First-principles data

Rh5ZrSc4 [P4/mmm, tetragonal] / r²SCAN / density of states within about 0.4 eV of the Fermi level: 0.543 states/eV per atom
Ag4Au3Pt [P-1, triclinic] / r²SCAN / density of states within about 0.4 eV of the Fermi level: 0.311 states/eV per atom
Al2VTi [P4/mmm, tetragonal] / r²SCAN / density of states within about 0.4 eV of the Fermi level: 0.699 states/eV per atom
MoVTa4 [I4/mmm, tetragonal] / r²SCAN+D3(BJ)-ATM / density of states within about 0.4 eV of the Fermi level: 1.189 states/eV per atom / energy of mixing from Ta2Mo and Ta2V in the P4/mmm structure: 4.458 meV/atom
Al2RuSc3 [P4/mmm, tetragonal] / SOGGA / density of states within about 0.4 eV of the Fermi level: 0.393 states/eV per atom
Ta6C3N [R3, rhombohedral], B(C) (site 3 of 3), 1 in 12 / PBEsol / density of states within about 0.4 eV of the Fermi level: 0.397 states/eV per atom
Zr4GaC3 [P63/mmc], neutral Ga-on-Zr antisite (6-fold site), 48-atom cell / MS-B86bl / density of states within about 0.4 eV of the Fermi level: 0.239 states/eV per atom
RhTa2Ti8 [P-1, triclinic] / r²SCAN+rVV10 / density of states within about 0.4 eV of the Fermi level: 1.211 states/eV per atom
Ca2Ru2O7 [Imma] / LDA (remark: doubtful) / density of states within about 0.4 eV of the Fermi level: 0.610 states/eV per atom / spin polarisation near the Fermi level: 5.26 % / largest spin moment on one atom: 1.001 μB
GaAgMg2Ba [I4mm, tetragonal] / HSEsol / density of states within about 0.4 eV of the Fermi level: 0.547 states/eV per atom
Al2BaGe2 [I4/mmm, tetragonal], Si(Ge), 1 in 10 / r²SCAN / density of states within about 0.4 eV of the Fermi level: 0.207 states/eV per atom
LaRu2Ga3 [P6/mmm] / vdW-DF-cx / density of states within about 0.4 eV of the Fermi level: 0.793 states/eV per atom
GaIn3Cu2Te8 [F222, orthorhombic] / PBEsol / density of states within about 0.4 eV of the Fermi level: 0.561 states/eV per atom / energy of mixing from CuGa2Te4 and CuIn2Te4 in the P-42m structure: 3.870 meV/atom
Nb6C3N [R3, rhombohedral], V(C)^0 (site 2 of 3), 40-atom cell / MS-PBEl / density of states within about 0.4 eV of the Fermi level: 0.416 states/eV per atom
Al9MoNb2 [C2/m, monoclinic] / HSE06 / density of states within about 0.4 eV of the Fermi level: 0.116 states/eV per atom / spin polarisation near the Fermi level: 13.25 % / largest spin moment on one atom: 0.560 μB
Au2Pd9Pt [P4/mmm, tetragonal] / r²SCAN+SOC / density of states within about 0.4 eV of the Fermi level: 1.382 states/eV per atom
Bi2SnAu3 [Fmmm, orthorhombic] / TM / density of states within about 0.4 eV of the Fermi level: 0.459 states/eV per atom
V2ZrTe6, sheet / r²SCAN / density of states within about 0.4 eV of the Fermi level: 0.519 states/eV per atom / spin polarisation near the Fermi level: 52.12 % / largest spin moment on one atom: 1.803 μB
Cr3Si-type V3Ge, Be(Ge), 1 in 8 / HSE06 / density of states within about 0.4 eV of the Fermi level: 0.931 states/eV per atom
Zr2TeSe [Pmc2_1, orthorhombic] / WC / density of states within about 0.4 eV of the Fermi level: 0.439 states/eV per atom
Ga2Al3N4P [R3m], As substituting for N (site 3 of 4), 1 in 12 / optB88-vdW / density of states within about 0.4 eV of the Fermi level: 0.060 states/eV per atom
CuAu3 [P63/mmc] / PBEsol / density of states within about 0.4 eV of the Fermi level: 0.284 states/eV per atom / energy of mixing from Cu and Au in the P63/mmc structure: -30.77 meV/atom
CoPtSe4, Al substituting for Co in a sheet, 1 in 6 / HSE06 / density of states within about 0.4 eV of the Fermi level: 0.332 states/eV per atom
rocksalt TiC [Fm-3m, cubic], Re(Ti), 12.5% Re / r²SCAN+SOC / density of states within about 0.4 eV of the Fermi level: 0.323 states/eV per atom